Crystal & Space group & Theory & Calculated energy band gap [eV] \\
\hline
orthorhombic Ca₂MgWN₄ & Pmn2₁ & HISS & 4.27 \\